Computed values

Task: estimate the BEEF-vdW result for S2Se2TiW [P-6m2].
Answer: ΔHf -0.8 eV atom⁻¹

Q: What does hybrid DFT (HSE06) give for Ag2Cu3Ir [P-3m1]?
A: The ΔHf is 0.1 eV atom⁻¹.

Task: estimate the hybrid DFT (HSE06) result for MgHg3Te4 [P-43m].
Answer: ΔHf -0.5 eV atom⁻¹

Task: estimate the hybrid DFT (HSE06) result for MgHg2ZnTe4 [P3m1].
Answer: ΔHf -0.5 eV atom⁻¹